{"formula": "GaAlBN3", "sg": "P3m1", "xc": "r2SCAN meta-GGA", "mean electron effective mass [m_e]": 0.40}
{"formula": "Sn2HfS6", "sg": "P-3m1", "xc": "GLLB-SC", "mean electron effective mass [m_e]": 0.54}
{"formula": "MgCd2Zn3O6", "sg": "Cm", "xc": "r2SCAN meta-GGA", "mean electron effective mass [m_e]": 0.18}
{"formula": "ordered Sn0.75Si0.25O2", "sg": "C2/m", "case": "(001) in-plane biaxial strain of +0.5%", "xc": "r2SCAN meta-GGA", "mean electron effective mass [m_e]": 0.25}
{"formula": "strontium zinc oxide", "sg": "P3m1", "case": "pressure: 0.5 GPa", "xc": "DFT (PBE)", "mean electron effective mass [m_e]": 0.25}
{"formula": "In3GaSe4", "sg": "P3m1", "case": "-1% uniaxial strain along [11-20]", "xc": "DFT-LDA", "remark": "doubtful: the gap is so narrow that the bands may be inverted", "mean electron effective mass [m_e]": 0.05}
{"formula": "ordered Hf0.25Zr0.5Ti0.25O2", "sg": "Pm", "xc": "DFT (PBEsol)", "remark": "doubtful", "mean electron effective mass [m_e]": 2.92}
{"formula": "Na2LiAlH6", "sg": "Fm-3m", "xc": "DFT (PBEsol)", "remark": "doubtful", "mean electron effective mass [m_e]": 0.54}
{"formula": "PbGeSi2O8", "sg": "P3m1", "xc": "DFT (PBE)", "mean electron effective mass [m_e]": 0.61}
{"formula": "Al2B2N3As", "sg": "P-6m2", "xc": "r2SCAN meta-GGA", "mean electron effective mass [m_e]": 0.18}
{"formula": "aluminum niobate", "sg": "P21/c", "case": "pressure: 3 GPa", "xc": "PW91", "remark": "doubtful", "mean electron effective mass [m_e]": 1.16}
{"formula": "ordered ZrSi0.5Ge0.5O4", "sg": "Pmmm", "xc": "r2SCAN meta-GGA", "mean electron effective mass [m_e]": 0.42}